## H2SO4-mediated Ge–O cleavage of Ge(OH)3-OSiH3 in water (cluster model for the oxide of SiGe), 3 further explicit waters, etchant at 1 mol/L, its parts already together, associative path
r²SCAN-D4/SMD//B3LYP-D4 results
remark: this method missed its lab check
Gibbs energy of the reactant complex relative to the separated reactants (25 °C): 10.8 kJ/mol
Gibbs energy of the first transition state relative to the separated reactants (Ge-O forms and H transfer, 25 °C): 20.5 kJ/mol
Gibbs energy of the first intermediate relative to the separated reactants (adduct, 25 °C): 18.1 kJ/mol
Gibbs energy of the second transition state relative to the separated reactants (H transfer, 25 °C): 27.7 kJ/mol
Gibbs energy of the second intermediate relative to the separated reactants (adduct, 25 °C): 31.7 kJ/mol
Gibbs energy of the third transition state relative to the separated reactants (H transfer, 25 °C): 29.7 kJ/mol

## the gas-phase reaction HfCl4 + HOSiH2OSiH2OH → Hf(OSiH2OSiH2OH)Cl3 + HCl, second reactant: a molecular model of a pair of neighbouring silanols; surface modeled: silica
r²SCAN-D4//ωB97X-D3(BJ) results
remark: not checked against measurements; the saddle lies below the separated products; a proton relay through the neighboring OH wasn't searched, and can be far lower; another of the model's groups binds in the highest saddle, which may lie too low
activation enthalpy at 298 K (from separated reactants, singlet path): -66.5 kJ/mol

## gas-phase dissociative ionization e⁻ + ZnHEt → ZnEt + H⁺ + 2 e⁻
B2GP-PLYP-D3(BJ)//ωB97X-D3(BJ) results
remark: not checked against measurements
thermochemical threshold energy at 0 K: 16.78 eV

## Si(100)-(2×1), with one OH and one H on each dimer, and every OH on the same side of the row, reaction O-H* + SiH2Cl2 → O-SiH2Cl* + HCl (first ligand exchange), 1.18 nm² cell
transition-state theory on HSE06-D3(BJ)//r²SCAN+rVV10 with a CCSD(T) cluster correction results
remark: r2SCAN+rVV10 missed its lab check on barriers
log10 of the rate of crossing the barrier in s⁻¹ (from the gas at 1 Torr, per free site, 100 °C): -0.9
log10 of the rate of crossing the barrier in s⁻¹ (from the gas at 1 Torr, per free site, 200 °C): -0.7
log10 of the rate of crossing the barrier in s⁻¹ (from the gas at 1 Torr, per free site, 300 °C): -0.5
log10 of the rate of crossing the barrier in s⁻¹ (from the gas at 1 Torr, per free site, 400 °C): -0.4
log10 of the rate constant of crossing the barrier in s⁻¹ (from the adsorbed state, 100 °C): 4.3
log10 of the rate constant of crossing the barrier in s⁻¹ (from the adsorbed state, 200 °C): 5.9

## dissociation of adsorbed CH3 into adsorbed CH2 and H on Pt(111)
harmonic transition-state theory on optB88-vdW//rev-vdW-DF2 results
remark: the same calculation in rev-vdW-DF2 missed its lab check on barriers
log10 of the forward rate constant in s⁻¹ (200 °C): 4.2
log10 of the forward rate constant in s⁻¹ (300 °C): 5.6
log10 of the forward rate constant in s⁻¹ (400 °C): 6.5
log10 of the backward rate constant in s⁻¹ (300 °C, per site at unit coverages): 7.4

## the gas-phase dissociative electron attachment e⁻ + SiF2(OH) → SiF(OH)⁻ + F
B2GP-PLYP-D3(BJ)//ωB97X-D3(BJ) results
remark: not checked against measurements
thermochemical threshold energy at 0 K: 4.62 eV

## alpha-quartz SiO2 (space group P3221), Na on Si's site
HSE06 results
distance from the Na atom to its nearest neighbour, O (charge +3): 2.19 Å
displacement of the Na atom from the lattice site (charge +3): 2.37 Å
distance from the Na atom to its nearest neighbour, O (charge +1): 2.34 Å
displacement of the Na atom from the lattice site (charge +1): 2.00 Å
distance from the Na atom to its nearest neighbour, O (charge -1): 2.14 Å
displacement of the Na atom from the lattice site (charge -1): 1.62 Å

## an isolated pair of neutral Be and In atoms, lowest electronic state found, positive if the In end is positive
scalar-relativistic r²SCAN results
dipole moment (0.4 Å apart): -0.43 D
dipole moment (0.45 Å apart): -0.59 D
dipole moment (0.5 Å apart): -0.87 D
dipole moment (0.6 Å apart): -1.27 D
dipole moment (0.7 Å apart): -0.50 D
dipole moment (0.8 Å apart): 0.04 D

## [CrF(H2O)5]²⁺(aq), octahedral, quartet
ωB97M-V/SMD//B3LYP-D4 with 12 explicit outer waters results
total intrinsic atomic orbital charge on the outer waters: 0.75 e

## fluorosilicate glass (SiOF) with 7% F (modelled as Si36F8O68), reaction Si-O + HCl → Si-Cl + H-O of one molecule with one Si-O bond, at one 1.6 Å bond picked as typical, with the attacked Si bonded to 3 O and 1 F, and the leaving O to 2 Si at an angle of 136° to the bond
r²SCAN+rVV10 results
remark: not checked against measurements; the glass is a bond-switching model
energy of the molecule beside the bond before it reacts (relative to the free gas and the empty glass): 0.81 eV

## gas-phase reaction HiPr-amd → CH3CH(CH3)NHC(CH3)NH + CH3CHCH2, HiPr-amd: N,N'-diisopropylacetamidine
PBE0-D3(BJ) results
magnitude of the transition state's imaginary frequency: 851 cm-1
C-H distance in the transition state (breaking bond): 1.767 Å
C-N distance in the transition state (breaking bond): 1.518 Å
N-H distance in the transition state (forming bond): 1.115 Å

## bare α-Al2O3(0001), recoil ejection of Al from the surface, kick 25° from the outward normal at a random open azimuth to the Al atom, which has 3 Al-O bonds to the surface and is outermost, 1.37 nm² cell at 0 K, one trajectory after a recoil of 18.42 eV
r²SCAN molecular dynamics results
magnetic moment within the Al's atomic spheres (at 5.58 fs): 0.00 μB
magnetic moment within the Al's atomic spheres (at 10.81 fs): 0.19 μB
magnetic moment within the Al's atomic spheres (at 16.75 fs): 0.21 μB
magnetic moment within the Al's atomic spheres (at 23.59 fs): 0.00 μB
magnetic moment within the Al's atomic spheres (at 31.2 fs): 0.00 μB
magnetic moment within the Al's atomic spheres (at 41.18 fs): 0.00 μB

## F on O's site in a stack of amorphous HfO2 between TiN(001) electrodes, 2.0 Å from the electrode's outer plane at interface 1, at a site bonded to 2 Hf + 1 Ti, 8.6×10¹³ per cm²
PBEsol results
remark: one site in one model; not checked against measurements
formation energy at the electrode's Fermi level (against F2 molecules and O2 molecules): 0.50 eV

## wurtzite polymorph of Ga0.75Sc0.25N with 2.08 vacancies per 100 cation sites charge-balanced by 2.08 vacancies per 100 N sites, stress-free, one quasi-random Ga35Sc12N47 cell
r²SCAN+rVV10 results
mean Bader charge of Ga: 1.64 e
mean Bader charge of Sc: 1.89 e
mean Bader charge of N: -1.70 e

## fragmentation of Si(CH3)3(OC(CH3)(CHC(CH3)(O))) adsorbed on Ru(0001) into the surface species Si(CH3)3 and 2,4-pentanedionate, acac: acetylacetonate
r²SCAN+rVV10//rev-vdW-DF2 results
remark: the same calculation in rev-vdW-DF2 missed its lab check
activation barrier from the adsorbed reactant: 0.94 eV
energy of the transition state relative to the gas-phase reactant: -2.11 eV

## the gas-phase dissociative ionization e⁻ + RuO3F2 → RuO2F2 + O⁺ + 2 e⁻
r²SCAN-D4//ωB97X-D3(BJ) results
remark: not checked against measurements; the double hybrid and the other functionals disagree
thermochemical threshold energy at 0 K: 16.45 eV